Task: estimate the HSE06 hybrid DFT result for VMo2PtSe8 (No. 10) (remark: doubtful).
Answer: total magnetic moment per atom 0.14 μB/atom

Q: What does r2SCAN meta-GGA give for VAg5 (No. 10)?
A: The total magnetic moment per atom is 0.00 μB/atom.

Q: What does DFT (PBEsol) give for MnFe2PtPd2 (No. 10) (remark: not the ground state)?
A: The total magnetic moment per atom is 1.75 μB/atom.

Task: estimate the PBEsol+SOC result for CoAg6Al (No. 123) (+2.25% biaxial strain in the (001) plane).
Answer: total magnetic moment per atom 0.00 μB/atom

Task: estimate the r²SCAN+rVV10 result for VMo2TaS8 (No. 156).
Answer: total magnetic moment per atom 0.13 μB/atom

Q: What does r2SCAN meta-GGA give for Ni3Co7 (No. 12)?
A: The total magnetic moment per atom is 1.48 μB/atom.

Q: What does SOGGA give for BaSrCaFeSe6 (No. 131)?
A: The total magnetic moment per atom is 0.26 μB/atom.

Q: What does r2SCAN meta-GGA give for TiV2CrC4 (No. 160) (on the lattice of ZrV2CrC4)?
A: The total magnetic moment per atom is 0.27 μB/atom.

Q: What does DFT (PBEsol) give for LiMnAs (No. 129) (+0.5% biaxial strain in the (100) plane)?
A: The total magnetic moment per atom is 0.00 μB/atom.

Task: estimate the HSE06 hybrid DFT result for Ni2CuGa (No. 123) (on the lattice of Ni2CuSn).
Answer: total magnetic moment per atom 0.00 μB/atom

Q: What does HSE06 hybrid DFT give for MnFe5GeGa (No. 38)?
A: The total magnetic moment per atom is 2.33 μB/atom.

Task: estimate the AM05 result for Zr2Mn6B (Fm-3m) (spins up-up-down) (remark: doubtful).
Answer: total magnetic moment per atom 0.45 μB/atom

Q: What does r2SCAN meta-GGA give for Fe13Ge3 (No. 221) (-0.75% biaxial strain in the (001) plane)?
A: The total magnetic moment per atom is 2.09 μB/atom.

Task: estimate the OFR2 result for Ti2Ir2Co2ZnGa (No. 115).
Answer: total magnetic moment per atom 0.13 μB/atom

Q: What does DFT (PBEsol) give for MnFe2MgN (P4/mmm) (+1% biaxial strain in the (001) plane)?
A: The total magnetic moment per atom is 0.83 μB/atom.

Q: What does WC give for iron digermanide (No. 123) (spins ferromagnetic)?
A: The total magnetic moment per atom is 0.05 μB/atom.